Computed values

## InGa₃AlSb₅ [R3m], -2% biaxial strain in the (0001) plane
GAM results
calculated band gap: 0.00 eV

## Cs2Ag2Cd2Te3Se [C2]
r2SCAN-L results
calculated band gap: 1.20 eV

## ScInAl₂N₄ [P4̄m2]
r2SCAN+rVV10 results
calculated band gap: 2.37 eV

## Cd₃NCl₂I [Pm]
DD-r2SCANH results
calculated band gap: 2.62 eV

## Pd₂AuAl₃ [P4/mmm], on the lattice of Pd2NiAl3
r2SCAN results
calculated band gap: 0.00 eV

## SrTiO₃ [R3̄c]
DD-RSH-CAM results
calculated band gap: 4.26 eV
observed: SrTiO3 (perovskite): band gap = 3.2 eV (indirect, approximate)

## B2NP [P3m1], +3% biaxial strain in the (11-20) plane
WC results
remark: doubtful: the gap is so narrow that the bands may be crossed or inverted
calculated band gap: 0.11 eV

## Ca₂AuO₂I [R3̄m]
HSEsol results
calculated band gap: 2.97 eV

## SmIrPt [Imma], on the lattice of LaIrPt
HSE06 results
calculated band gap: 0.00 eV

## HgB₂C₈N₈ [P3̄m1], +3% biaxial strain in the (0001) plane
LDA results
calculated band gap: 4.72 eV

## Ba₂PtO₄ [Cmmm]
HSE06 results
calculated band gap: 1.98 eV

## Ca₂MgTe₃ [Immm]
EV93 results
calculated band gap: 1.99 eV

## ScPtNiZn [F222]
HISS results
calculated band gap: 0.00 eV

## InGaPAs [P2221]
vdW-DF3-opt2 results
remark: doubtful: the gap is so narrow that the bands may be crossed or inverted
calculated band gap: 0.09 eV

## Ca₃S₂Te [P3̄m1], -2.25% biaxial strain in the (0001) plane, other dimensions held
HSE06 results
calculated band gap: 1.80 eV

## ordered Mg₀.₇₅Zn₀.₂₅S [P4̄3m]
DD-RSH-CAM results
calculated band gap: 5.01 eV